Computed values

Q: What does DFT-PBEsol give for bcc tin (Im-3m, #229)?
A: The average DOS within approximately ±0.2 eV of the Fermi level is 0.572 states/eV per atom, the mean magnitude of the group velocity on the Fermi surface is 14.97 10⁵ m/s and the total-energy difference E − E_P63/mmc is -18.83 meV per atom.